[r2SCAN+rVV10 with HSE06 band edges] cubic SrSe (100)/monoclinic HfSe3 (001) junction: valence band lineup (SrSe measured from HfSe3) = 0.20 eV, conduction band lineup (SrSe measured from HfSe3) = 2.31 eV